DFT results

Ag2VPO6 in C2/m, no. 12, +2% (010) biaxial strain
functional: MACE-MPA-0 (machine-learned potential)
E(ε) − E(0): 2.984 meV atom⁻¹
average in-plane stress (tensile positive): 1.740 GPa

Ti4Zn in I4/mmm, no. 139
functional: DFT (PBEsol)
remark: doubtful: it relaxed to a cell whose proportions differ from the given one's by over 8%
atomic volume: 16.0 A^3/atom